DFT results

| Formula | System | Functional | Remark | Infrared intensity (per cell, summed over both in-plane directions) [km/mol] |
|---|---|---|---|---|
| (101)-oriented alpha-cristobalite SiO2 with 4.9 Q3 Si-OH surface sites per nm² | band of the bend of OH bonded to Si (mixed with the Si-O stretch of OH bonded to Si; motion of the slab's own bonds; one mode per cell) at the reacting site before the step O-H* + Ir(MeCp)(chd) → O-Ir(chd)* + MeCpH (chd = 1,3-cyclohexadiene), cell area 1.6 nm² | GGA-PBEsol | not checked against measurements; rough, from few k-points | 97 |